Simulation summary

Within r²SCAN, triclinic ordered ZnSnSb₁.₅P₀.₅ (P1, No. 1) is found to have a mixing energy relative to ZnSnSb₂ and ZnSnP₂ in the I-42d structure of 22.96 meV atom⁻¹.